Simulation summary

[PET-OMAD-S (machine-learned potential)] ZrBe5 in R32 (remark: doubtful: the cell and its end members may not have kept one structure): ΔH_mix from the P63/mmc end members Be and Zr = 334.2 meV/atom